Calculations on tetragonal CaSiN$_2$ (space group I$\bar{4}$2d) with PBEsol+D3(BJ) yield a theoretical minimum direct band gap of 4.200 eV. Experimentally, CaSiN2 (orthorhombic, Pbca) has an optical gap of 4.16 eV (approximate value, diffuse reflection spectrum).

With HSE06+D3(BJ), we obtain for tetragonal O (space group P4$_2$/mnm) (under 4 GPa) a net spin moment of 1.00 μB per atom.

Calculations on Cu6Sn (space group R-3m) with GFN1-xTB (tight binding) yield a C$_{11}$ of 147.2 GPa, a C$_{12}$ of 81.45 GPa, a C$_{13}$ of 63.68 GPa, a C$_{33}$ of 151.9 GPa and a C$_{44}$ of 20.17 GPa.

Calculations on orthorhombic MgInBr$_3$ (space group Pnma) with GGA-PBEsol yield a directionally averaged hole effective mass (harmonic mean) of 0.807 m₀.